DFT results

Formula  Symmetry  Case  Method  Volume [Å³/atom]
NbMoPd  P4/nmm  -2% biaxial strain in the (001) plane  CHGNet 0.3.0 (machine-learned potential)  16.4
Ta2NiAl3  P6_3/mmc  under 20 GPa  r2SCAN meta-GGA  13.3